First-principles data

compound, system, theory, remark, electron affinity [eV]
TeI (tellurium monoiodide), "isolated sheet, biaxial strain ε∥ = +0.75%", DFT-r2SCAN, -, 4.54
Zr2Se3S3, sheet, DFT (LDA), doubtful, 5.00
PtSSe, "isolated sheet, biaxial strain ε∥ = +2%", DFT-PBEsol, -, 4.47
ZrSSe, "sheet, +3% biaxial strain in its plane", HSE06@PBE, doubtful, 4.46
As (arsenic), "isolated sheet, uniaxial strain of +3% in the sheet plane, transverse to the shortest primitive vector, no Poisson relaxation", DFT (LDA), -, 4.13
GaS, sheet, HSE06@PBE, -, 3.44
PbO (lead(II) oxide), isolated sheet, DFT-r2SCAN, -, 1.79
BiSb₃Se₂Te₄, "isolated sheet, uniaxial strain of +1.6% in the sheet plane, transverse to the shortest primitive vector, no Poisson relaxation", DFT-PBE, -, 4.43
SnO (tin monoxide), isolated sheet, MS2, -, 2.50
ordered SnS₀.₇₅Se₀.₂₅, "isolated sheet, biaxial strain ε∥ = +1.5%", HSE06@PBE, doubtful, 3.16
SnS₂ (tin disulfide), "isolated sheet, biaxial strain ε∥ = +3%", PW91, -, 5.46
GeSb₂S₄, "isolated sheet, biaxial strain ε∥ = -0.5%", DFT (LDA), doubtful, 6.10
ZnBi₂Te₄, isolated sheet, DFT-PBE, -, 4.46
MoSeTe, isolated sheet, DFT (LDA), doubtful, 4.35
BiSbTe₃, isolated sheet, DFT (LDA), -, 4.36
MoSe₂ (molybdenum diselenide), "isolated sheet, in-plane uniaxial ε = +1.2%, ⊥ shortest lattice translation", rSCAN, -, 4.16